Compound & Case & Functional & Remark & Site-averaged magnitude of C_Q for ¹¹⁵In (4 sites with In in that position) [MHz] & ¹¹⁵In nuclear quadrupole coupling constant C_Q (absolute value, minimum over 4 indium sites) [MHz] & Largest ¹¹⁵In NMR quadrupolar coupling magnitude C_Q among 4 sites where the atom in question is indium [MHz] & Site-to-site variation in the absolute ¹¹⁵In quadrupole coupling constant C_Q (1σ, 4 indium sites) [MHz] \\
\hline
amorphous In-Ga-Zn oxide (In:Ga:Zn = 3:2:1) & metal atom (of those within 4 Å) whose 1s level changes most at interstitial H (charge +1) & LAK on r2SCAN geometries & such values missed their lab check, which had only other elements; a learned potential made the glass; some sites include a lasting rearrangement of the glass & 276 & 106 & 363 & 117 \\